Simulation summary

Cs2SiCl5Br (I4mm, No. 107); HSE06; enthalpy of formation -1.60 eV per atom
NiZrO3 (R-3, No. 148); TM (remark: doubtful: it includes the strain energy of another functional's geometry); enthalpy of formation -2.35 eV per atom
PdPtSi2 (Pmc21, No. 26); SevenNet-l3i5 (machine-learned potential); enthalpy of formation -0.61 eV per atom
TaPt3 (Pmmn, No. 59); PET-OMat-S (machine-learned potential); enthalpy of formation -0.73 eV per atom
Fe5CoRh2 (P42/mmc); PBEsol; enthalpy of formation 0.01 eV per atom
Pb4SSe2Te (Imma, No. 74), Imma site ordering, fraction of unlike pairs = 62%; r2SCAN; enthalpy of formation -0.60 eV per atom
Nb2SSeTe2 (P3m1, No. 156), P3m1 site ordering, fraction of unlike pairs = 10%; r2SCAN (remark: doubtful: it includes the strain energy of another functional's geometry); enthalpy of formation -0.80 eV per atom
LuCuO3 (R-3c, No. 167); SevenNet-l3i5 (machine-learned potential); enthalpy of formation -1.97 eV per atom
TiV5Mo2 (I4/mmm, No. 139); MACE-MPA-0 (machine-learned potential); enthalpy of formation -0.03 eV per atom
CaMg2Ag4 (I4/mmm); r2SCAN; enthalpy of formation -0.23 eV per atom
Sr2MgPb3 (Cm, No. 8); r²SCAN+rVV10; enthalpy of formation -0.52 eV per atom
MgCdZnPbS4 (I-4); HSE06; enthalpy of formation -0.85 eV per atom
CoPtPdNi (P2/m, No. 10); MACE-MPA-0 (machine-learned potential); enthalpy of formation 0.02 eV per atom
CaNiSi2 (Cmcm); TM; enthalpy of formation -0.63 eV per atom
KCaSbBr2Cl4 (C2); PET-OMat-S (machine-learned potential); enthalpy of formation -1.73 eV per atom
V3NiO8 (Cm); HSE06; enthalpy of formation -2.24 eV per atom
SrCd2N2 (P-3m1, No. 164); vdW-DF3-opt2; enthalpy of formation -0.14 eV per atom
NaCu7O4 (C2/m, No. 12); PBEsol; enthalpy of formation -0.51 eV per atom
K2PbSnGeS4 (Cm, No. 8); r2SCAN; enthalpy of formation -0.80 eV per atom
B2Se3 (P3121); r²SCAN+rVV10; enthalpy of formation -0.03 eV per atom
CoCu3 (Pm-3m, No. 221); r2SCAN; enthalpy of formation 0.13 eV per atom
K5VO5 (C2/c, No. 15); PBE+U; enthalpy of formation -1.92 eV per atom
ZrTa7C4 (Pm); PET-MAD-S 1.6 (machine-learned potential); enthalpy of formation -0.70 eV per atom
Cs2La2OSe3 (P3m1, No. 156); HSE06; enthalpy of formation -2.08 eV per atom